Calculated properties

1. K8Fe3S8 (C2): r²SCAN V/N 27.6 Å³/atom
2. ThFeSi (I41md): GGA-PBE V/N 19.6 Å³/atom
3. MgSnAsP (Pna2_1): HSE theoretical smallest direct gap 1.80 eV
4. Li2Fe2MoO5 (P-1): r2SCAN+U V/N 9.7 Å³/atom